Within r2SCAN+rVV10, an unsupported 8-cation-layer (101) slab cleaved from ferroelectric o-Hf$_{0.5}$Zr$_{0.5}$O$_{2}$ (Pca21) (c-axis polarization, plane-by-plane Hf/Zr alternation, 1×2 surface supercell, 1 extra O²⁻ on the positive surface and as many missing from the negative surface per 74 Å²) (remark: not checked against measurements) is found to have a layer-resolved ECoN, cation layer 7 from the positive (P+) polar surface of 6.2 and a layer-resolved ECoN, cation layer 8 from the positive (P+) polar surface of 5.0.